{"formula": "In2AlAs3", "sg": "Pm", "case": "+1.2% uniaxial strain along [100]", "xc": "DFT-PBEsol", "energy relative to the unstrained cell [meV/atom]": 0.943, "uniaxial stress, positive in tension [GPa]": 0.969}
{"formula": "PdAg2Cu3Sn2 intermetallic", "sg": "No. 6", "case": "uniaxial strain ε = -0.8% along [100]", "xc": "DFT-PBE", "remark": "doubtful", "energy relative to the unstrained cell [meV/atom]": 0.193}
{"formula": "Co6ZrSiGe5", "sg": "No. 183", "case": "under biaxial strain of +1.5% in the (0001) plane", "xc": "DFT-PBEsol", "energy relative to the unstrained cell [meV/atom]": 6.102, "mean in-plane stress, positive in tension [GPa]": 5.161}
{"formula": "In5AlN6 (indium aluminum nitride)", "sg": "No. 156", "case": "+1.5% biaxial strain in (0001), no Poisson relaxation", "xc": "GFN1-xTB (tight binding)", "energy relative to the unstrained cell [meV/atom]": 4.029, "mean in-plane stress, positive in tension [GPa]": 2.513}
{"formula": "ordered CoGe0.5Si0.5", "sg": "No. 4", "case": "+3% biaxial strain in (001), no Poisson relaxation", "xc": "DFT-PBEsol", "energy relative to the unstrained cell [meV/atom]": 27.19, "mean in-plane stress, positive in tension [GPa]": 11.88}
{"formula": "WMo2Si6", "sg": "C222", "case": "+2% uniaxial strain along [100]", "xc": "DFT-PBEsol", "energy relative to the unstrained cell [meV/atom]": 6.144, "uniaxial stress, positive in tension [GPa]": 7.275}
{"formula": "Co2Ni2CuPd intermetallic", "sg": "No. 156", "case": "uniaxial strain ε = +1% along [0001]", "xc": "MACE-MPA-0 (machine-learned potential)", "energy relative to the unstrained cell [meV/atom]": 1.081, "uniaxial stress, positive in tension [GPa]": 2.862}
{"formula": "Cd4Hg2SeS5", "sg": "No. 156", "case": "under biaxial strain of +4.5% in the (11-20) plane", "xc": "PET-OMAD-S+D3(BJ) (machine-learned potential)", "energy relative to the unstrained cell [meV/atom]": 26.15, "mean in-plane stress, positive in tension [GPa]": 3.886}
{"formula": "Ba2SnTiO6 (barium tin titanium oxide)", "sg": "No. 123", "case": "uniaxial [100] strain of +1%, laterally clamped", "xc": "PET-OMat-S (machine-learned potential)", "energy relative to the unstrained cell [meV/atom]": 1.082, "uniaxial stress, positive in tension [GPa]": 2.445}
{"formula": "MnFeNi6 intermetallic", "sg": "No. 123", "case": "under biaxial strain of +1.6% in the (001) plane", "xc": "MEAM (force field)", "energy relative to the unstrained cell [meV/atom]": 3.792, "mean in-plane stress, positive in tension [GPa]": 3.323}
{"formula": "CaZrO3", "sg": "P3m1", "case": "+2% biaxial strain in the (0001) plane", "xc": "DFT (LDA)", "energy relative to the unstrained cell [meV/atom]": 9.039, "mean in-plane stress, positive in tension [GPa]": 6.027}
{"formula": "KCa4AsO3", "sg": "No. 187", "case": "under biaxial strain of -3% in the (10-10) plane", "xc": "MACE-MPA-0 (machine-learned potential)", "energy relative to the unstrained cell [meV/atom]": 7.886, "mean in-plane stress, positive in tension [GPa]": -1.857}
{"formula": "K2AgCoF6", "sg": "Fm-3m", "case": "-0.5% biaxial strain in the (001) plane", "xc": "PET-OMat-S (machine-learned potential)", "energy relative to the unstrained cell [meV/atom]": 0.230, "mean in-plane stress, positive in tension [GPa]": -0.478}
{"formula": "SrPdGa3 intermetallic", "sg": "No. 63", "case": "uniaxial [100] strain of +3%, laterally clamped", "xc": "SevenNet-l3i5 (machine-learned potential)", "remark": "doubtful: it relaxed to a cell whose proportions differ from the given one's by over 8%", "energy relative to the unstrained cell [meV/atom]": 3.654, "uniaxial stress, positive in tension [GPa]": 1.787}
{"formula": "BeS2 (beryllium sulfide)", "sg": "No. 66", "case": "+4.5% biaxial strain in (001), no Poisson relaxation", "xc": "PET-OMat-S (machine-learned potential)", "energy relative to the unstrained cell [meV/atom]": 30.28, "mean in-plane stress, positive in tension [GPa]": 4.709}
{"formula": "Si4C3Ge", "sg": "Amm2", "case": "+0.8% uniaxial strain along [010]", "xc": "SevenNet-0 (machine-learned potential)", "energy relative to the unstrained cell [meV/atom]": 0.450, "uniaxial stress, positive in tension [GPa]": 1.387}
{"formula": "ordered Hf0.75Ti0.25N", "sg": "No. 25", "case": "uniaxial strain ε = -2.25% along [001]", "xc": "DFT (r2SCAN)", "remark": "doubtful", "energy relative to the unstrained cell [meV/atom]": 8.995}
{"formula": "willemite-II Si3N4", "sg": "I-43d", "case": "-1.5% uniaxial strain along [111]", "xc": "DFT-PBEsol", "energy relative to the unstrained cell [meV/atom]": 3.582, "uniaxial stress, positive in tension [GPa]": -7.751}
{"formula": "ordered Mg0.5Zn0.5O", "sg": "No. 156", "case": "under biaxial strain of +2.4% in the (0001) plane", "xc": "PBE+D3(BJ)", "energy relative to the unstrained cell [meV/atom]": 7.482, "mean in-plane stress, positive in tension [GPa]": 3.987}
{"formula": "γ-silver(I) iodide", "case": "under biaxial strain of -1.5% in the (001) plane", "xc": "GFN1-xTB (tight binding)", "energy relative to the unstrained cell [meV/atom]": 1.530, "mean in-plane stress, positive in tension [GPa]": -0.457}
{"formula": "ZrTa5C6 (zirconium tantalum carbide)", "sg": "No. 164", "case": "under biaxial strain of -1% in the (0001) plane", "xc": "PET-OMat-S (machine-learned potential)", "energy relative to the unstrained cell [meV/atom]": 3.892, "mean in-plane stress, positive in tension [GPa]": -5.494}
{"formula": "KLaSn2O6 (potassium lanthanum tin oxide)", "sg": "No. 123", "case": "under biaxial strain of +2.4% in the (001) plane", "xc": "DFT-PBEsol", "energy relative to the unstrained cell [meV/atom]": 13.91, "mean in-plane stress, positive in tension [GPa]": 6.895}
{"formula": "lanthanum hexaboride", "sg": "No. 221", "case": "under +4.5% shear between [110] and [001]", "xc": "PET-OMat-S (machine-learned potential)", "energy relative to the unstrained cell [meV/atom]": 5.109, "shear stress [GPa]": 3.680}
{"formula": "ordered In0.75Ga0.25Te0.375Se0.625", "sg": "No. 6", "case": "+2% biaxial strain in (001), no Poisson relaxation", "xc": "PBE+D3(BJ)", "energy relative to the unstrained cell [meV/atom]": 5.388, "mean in-plane stress, positive in tension [GPa]": 1.431}